DFT-r2SCAN gives Nb2SeS (P-6m2) an E$_{form}$ of -0.9 eV atom⁻¹.
DFT-HSE06 predicts that Cs$_5$GeSb$_2$As (Pnma, #62) has an E$_{form}$ of -0.5 eV atom⁻¹.
r2SCAN+U predicts that LiFe2Rh2IrO8 (P43212) has an E$_{form}$ of -1.3 eV atom⁻¹.
r2SCAN+U+rVV10 predicts that the potassium cobalt oxide KCoO$_2$ (P2$_1$/c, #14) has an E$_{form}$ of -1.4 eV atom⁻¹.
DFT-r2SCAN predicts that Gd$_2$Po$_2$O$_7$ (Fd-3m, #227) has an E$_{form}$ of -2.2 eV atom⁻¹.
r2SCAN+rVV10 predicts that α-HgS has an E$_{form}$ of -0.2 eV atom⁻¹. As measured, it has a formation enthalpy of -58.2 kJ/mol (α (cinnabar), 298 K).
r2SCAN+U predicts that hollandite TiO$_2$ has an E$_{form}$ of -3.2 eV atom⁻¹. Measurements on TiO2 (phase not stated) find a formation enthalpy of -944.7 kJ/mol (298 K).
rev-vdW-DF2 predicts that Ca2Te5Cl2 (Cmcm) has an E$_{form}$ of -1.1 eV atom⁻¹.